Calculated properties

* FeRh(111) (Pm3̄m)/Ge₂Sb₂Te₅(0001) (P3̄m1) interface: r²SCAN+rVV10 minimum interfacial distance 2.74 angstrom, interfacial dipole shift 0.429 eV
* Pb(111) (Fm3̄m)/InSe(0001) (R3m) interface: r²SCAN+rVV10 minimum interfacial distance 3.44 angstrom, interfacial dipole shift -0.501 eV
* monolayer MoSe2 on Zr(10-10): r²SCAN+rVV10 (remark: the sheet didn't stay whole) unrelaxed interfacial cleavage energy 2.54 J m-2, vertical separation dz at the interface 2.13 angstrom, work function Φ of the contact 3.85 eV, change in E_vac after adding the 2D layer 0.732 eV
* film of CaO₂(001) (I4/mmm) on SrSe(100) (Fm3̄m): r²SCAN+rVV10 with HSE06 band edges VBO (CaO₂ relative to SrSe) -1.53 eV, CBO (CaO₂ relative to SrSe) 0.644 eV
* PtTeSe/HfSe₂ bilayer: r²SCAN+rVV10 with HSE06 band edges (remark: this method failed a lab check: barrier for holes) VBO (HfSe₂ relative to PtTeSe) -0.222 eV
* Fm-3m Pt(100) on Pnma Sb2S3(101), fit 3: r²SCAN+rVV10 minimum interfacial distance 2.20 angstrom, interfacial dipole shift 0.248 eV
* ThOS(001) (P4/nmm)/InP(100) (F4̄3m) interface, lattice match 2: r²SCAN+rVV10 work of separation 1.17 J m-2, minimum interfacial distance 2.70 angstrom, interfacial dipole shift 0.381 eV
* film of CaSnO₃(0001) (R3̄) on WSe₂(0001) (P6₃/mmc): r²SCAN+rVV10 with HSE06 band edges VBO (CaSnO₃ relative to WSe₂) -1.71 eV, CBO (CaSnO₃ relative to WSe₂) 1.67 eV
* WC(101̄0) (P6̄m2)/KH(100) (Fm3̄m) interface: r²SCAN+rVV10 (remark: this method failed a lab check: work of separation) work of separation 0.416 J m-2
* Pnma Sb2S3(100) on Cmce BaB2Se6(001): r²SCAN+rVV10 with HSE06 band edges VBO (Sb₂S₃ relative to BaB₂Se₆) 0.255 eV, CBO (Sb₂S₃ relative to BaB₂Se₆) -0.551 eV
* SiSe₂(010) (Ibam)/TiCoSb(110) (F4̄3m) interface, lattice match 2: r²SCAN+rVV10 work of separation 0.862 J m-2, minimum interfacial distance 2.27 angstrom, interfacial dipole shift 0.0564 eV
* Sb₂Te₃(0001) (R3̄m)/SrZn₂P₂(0001) (P3̄m1) interface: r²SCAN+rVV10 work of separation 0.479 J m-2, minimum interfacial distance 2.89 angstrom, interfacial dipole shift -0.687 eV
* ZnO/Mg0.1875Cd0.25Zn0.5625O on ZnO(10−10): HSE06 with spin–orbit coupling (remark: this method failed a lab check: barrier for holes) VBO (ZnO relative to Mg₀.₁₈₇₅Cd₀.₂₅Zn₀.₅₆₂₅O) 0.142 eV
* film of Ba₂ZnN₂(001) (I4/mmm) on MoSe₂(0001) (P6₃/mmc), lattice match 2: r²SCAN+rVV10 with HSE06 band edges VBO (Ba₂ZnN₂ relative to MoSe₂) 0.694 eV, CBO (Ba₂ZnN₂ relative to MoSe₂) 0.477 eV
* I-42d AgInSe2(103) on P63/mmc CuScO2(10-10): r²SCAN+rVV10 with HSE06 band edges VBO (AgInSe₂ relative to CuScO₂) 0.621 eV, CBO (AgInSe₂ relative to CuScO₂) -2.15 eV
* film of GdTaO₄(001) (P2/c) on AlN(112̄0) (P6₃mc): r²SCAN+rVV10 with HSE06 band edges (remark: 4f levels left out) VBO (GdTaO₄ relative to AlN) -0.771 eV, CBO (GdTaO₄ relative to AlN) -0.813 eV
* In(101) (I4/mmm)/FeAl₃Si₂(110) (Pbcn) interface, lattice match 3: r²SCAN+rVV10 work of separation 1.60 J m-2, minimum interfacial distance 2.64 angstrom, work function difference (In minus FeAl₃Si₂) -0.408 eV
* YB₄(110) (P4/mbm)/CaF₂(111) (Fm3̄m) interface: r²SCAN+rVV10 (remark: this method failed a lab check: work of separation) work of separation 0.852 J m-2
* LaBi(100) (Fm3̄m)/TiSi₂(111) (Fddd) interface, lattice match 2: r²SCAN+rVV10 work of separation 1.14 J m-2, minimum interfacial distance 2.75 angstrom, work function difference (LaBi minus TiSi₂) -0.791 eV
* Cu(111) (Fm3̄m)/Nb₃S₄(112̄0) (P6₃/m) interface: r²SCAN+rVV10 work of separation 1.38 J m-2, minimum interfacial distance 2.17 angstrom, work function difference (Cu minus Nb₃S₄) 0.196 eV
* Cm AlGa3N4(010) [wurtzite (11-20)] on R-3m Sb2Te3(0001): r²SCAN+rVV10 work of separation 0.466 J m-2, minimum interfacial distance 2.86 angstrom, interfacial dipole shift 0.622 eV
* Pna21 MgGeN2(010) on P63/mmc WSe2(0001): r²SCAN+rVV10 with HSE06 band edges VBO (MgGeN₂ relative to WSe₂) -1.26 eV, CBO (MgGeN₂ relative to WSe₂) 1.49 eV
* F-43m BN(110) on Pnma YF3(010): r²SCAN+rVV10 with HSE06 band edges VBO (BN relative to YF₃) 3.98 eV, CBO (BN relative to YF₃) -0.538 eV
* Si₂CN₄(100) (Aea2)/SrO(100) (Fm3̄m) interface: r²SCAN+rVV10 work of separation 1.29 J m-2, minimum interfacial distance 1.62 angstrom, interfacial dipole shift 2.26 eV
* film of ZrSe₂(0001) (P3̄m1) on Bi₂Te₂Se(0001) (R3̄m): r²SCAN+rVV10 with HSE06 band edges VBO (ZrSe₂ relative to Bi₂Te₂Se) -0.282 eV, CBO (ZrSe₂ relative to Bi₂Te₂Se) 0.267 eV
* film of Al(111) (Fm3̄m) on Na₂O(111) (Fm3̄m): r²SCAN+rVV10 with HSE06 band edges (remark: this method failed a lab check: a barrier's change between two metals on one substrate) Schottky barrier Φn 1.73 eV, Schottky barrier Φp 1.86 eV
* PbHfO₃/SrHfO₃ heterojunction (substrate: Sr₀.₅Pb₀.₅HfO₃(001)): a dielectric-dependent hybrid with spin–orbit coupling VBO (PbHfO₃ relative to SrHfO₃) 1.25 eV, calculated bandgap of PbHfO₃ 3.57 eV, calculated bandgap of SrHfO₃ 6.44 eV
* film of CaF₂(110) (Fm3̄m) on CuGaSe₂(110) (I4̄2d): r²SCAN+rVV10 with HSE06 band edges VBO (CaF₂ relative to CuGaSe₂) -5.16 eV, CBO (CaF₂ relative to CuGaSe₂) 2.97 eV
* In(101) (I4/mmm)/Cr₂AlC(101̄0) (P6₃/mmc) interface, lattice match 4: r²SCAN+rVV10 work of separation 1.74 J m-2, minimum interfacial distance 2.36 angstrom, work function difference (In minus Cr₂AlC) -0.458 eV
* Pnma YCuS2(100) on I4mm BaSrTi2O6(110) [perovskite (100)]: r²SCAN+rVV10 work of separation 1.06 J m-2, minimum interfacial distance 2.25 angstrom, interfacial dipole shift 1.48 eV
* InN(112̄0) (P6₃mc)/MoS₂(0001) (P6₃/mmc) interface: r²SCAN+rVV10 work of separation 0.472 J m-2, minimum interfacial distance 2.87 angstrom, interfacial dipole shift 0.276 eV
* TmMg(100) (Pm3̄m)/TiN(100) (Fm3̄m) interface: r²SCAN+rVV10 work of separation 2.00 J m-2, minimum interfacial distance 2.28 angstrom, work function difference (TmMg minus TiN) 0.330 eV